HSE06 on r2SCAN geometries run on amorphous Ga2O3, Ga atom (neighbours O at 1.80, 1.86 and 1.89 Å; nearest metal Ga at 2.95 Å; 1.78 Å from the defect) with the most spin in its sphere at an O vacancy (charge +1; the missing O was bonded to 3 Ga; nearest metals Ga at 1.8 Å, Ga at 1.8 Å, Ga at 2.8 Å, Ga at 3.1 Å and Ga at 3.6 Å) (remark: not checked against measurements; a learned potential made the glass; this method's Ga and In couplings were 30 to 70% too small in two measured radicals; the isotropic part lacks core polarization; this form is never the stable one in HSE06) finished: isotropic hyperfine coupling a_iso of gallium-69 = 1842 MHz, principal value of A(⁶⁹Ga) with the smallest magnitude = 1773 MHz, ⁶⁹Ga hyperfine tensor eigenvalue of second-largest magnitude = 1776 MHz, largest-magnitude ⁶⁹Ga A-tensor principal component = 1976 MHz
r²SCAN run on amorphous form of InGaZnO₄, Ga atom (neighbours O at 1.83, 1.85 and 1.89 Å; nearest metal Ga at 3.10 Å; 2.04 Å from the defect) with the most spin in its sphere at an O vacancy (charge +1; the missing O was bonded to 1 In and 3 Ga; nearest metals Ga at 2.0 Å, Ga at 2.3 Å, Ga at 2.4 Å, In at 2.5 Å and Ga at 3.7 Å) (remark: not checked against measurements; a learned potential made the glass; it may ionize in a larger cell; this method's Ga and In couplings were 30 to 70% too small in two measured radicals; the isotropic part lacks core polarization; this form is never the stable one in HSE06) finished: isotropic hyperfine coupling a_iso of gallium-69 = 2337 MHz, principal value of A(⁶⁹Ga) with the smallest magnitude = 2273 MHz, ⁶⁹Ga hyperfine tensor eigenvalue of second-largest magnitude = 2274 MHz, largest-magnitude ⁶⁹Ga A-tensor principal component = 2465 MHz
LAK on r2SCAN geometries run on amorphous ternary oxide containing gallium and zinc in a mole ratio of 5 to 1, Ga atom (neighbours O at 1.79, 1.84, 1.89 and 1.92 Å; nearest metal Ga at 3.01 Å; 4.45 Å from the defect) at an O vacancy holding one H (charge 0; as H on metal; the missing O was bonded to 3 Ga; nearest metals Ga at 1.7 Å, Ga at 1.8 Å, Ga at 2.4 Å, Ga at 3.4 Å and Ga at 3.7 Å) (remark: not checked against measurements; a learned potential made the glass; the isotropic part lacks core polarization; this form is never the stable one in HSE06) finished: isotropic hyperfine coupling a_iso of gallium-69 = 16.7 MHz, principal value of A(⁶⁹Ga) with the smallest magnitude = 14.7 MHz, ⁶⁹Ga hyperfine tensor eigenvalue of second-largest magnitude = 15.2 MHz, largest-magnitude ⁶⁹Ga A-tensor principal component = 20.3 MHz
LAK on r2SCAN geometries run on amorphous ternary oxide containing gallium and zinc in a mole ratio of 1 to 1, Ga atom (neighbours O at 1.82, 1.83, 1.84 and 2.10 Å; nearest metal Ga at 2.83 Å; 2.32 Å from the defect) at an O vacancy (charge +1; the missing O was bonded to 3 Ga; nearest metals Ga at 1.9 Å, Ga at 2.3 Å, Zn at 2.8 Å, Ga at 3.0 Å and Zn at 3.4 Å) (remark: not checked against measurements; a learned potential made the glass; the isotropic part lacks core polarization; this form is never the stable one in HSE06) finished: isotropic hyperfine coupling a_iso of gallium-69 = 48.1 MHz, principal value of A(⁶⁹Ga) with the smallest magnitude = 44.2 MHz, ⁶⁹Ga hyperfine tensor eigenvalue of second-largest magnitude = 44.5 MHz, largest-magnitude ⁶⁹Ga A-tensor principal component = 55.7 MHz